Computed values

compound & symmetry & method & result \\
\hline
type-I clathrate Au₃Ba₄Ge₂₀ & - & r²SCAN & DOS(E_F) (with SOC) 0.28 per eV per atom \\
trigonal Cu₂PbRb₃F₉ & P3̄m1 & r²SCAN & DOS(E_F) (with SOC) 0.12 per eV per atom \\
cubic Sn₂Cu & Fm3̄m & r²SCAN & DOS(E_F) (with SOC) 0.36 per eV per atom \\
trigonal PtFe₈Nb₃ & P3m1 & r²SCAN & DOS(E_F) (with SOC) 1.02 per eV per atom; cohesive energy with SOC 5.17 eV/atom \\
orthorhombic ThMnCsS₃ & Cmcm & r2SCAN+rVV10 & DOS(E_F) (with SOC) 0.20 per eV per atom \\
ScHfNi2Sb2 & I-42d & r²SCAN & DOS(E_F) (with SOC) 0.38 per eV per atom \\
tetragonal PtNiCo₂ & I4̄m2 & r²SCAN & DOS(E_F) (with SOC) 0.72 per eV per atom; cohesive energy with SOC 4.83 eV/atom \\
tetragonal Sn₂Ni₄Y & I4/mcm & r²SCAN & DOS(E_F) (with SOC) 0.59 per eV per atom \\
trigonal PbTlHgAs & P3m1 & r2SCAN+rVV10 & DOS(E_F) (with SOC) 0.36 per eV per atom \\
orthorhombic HfPTe & Immm & r²SCAN & DOS(E_F) (with SOC) 0.05 per eV per atom \\
monoclinic In₃Sc₂TmTe₆ & C2/m & r2SCAN+rVV10 & DOS(E_F) (with SOC) 0.11 per eV per atom \\
orthorhombic IrNi₂Nb & Pmmn & r²SCAN & DOS(E_F) (with SOC) 0.41 per eV per atom; cohesive energy with SOC 5.88 eV/atom \\